Calculated properties

Pb₃Hg₄STe₆ in R3m, no. 160 / mBEEF (remark: doubtful: it includes the strain energy of another functional's geometry) / formation enthalpy -0.25 eV atom⁻¹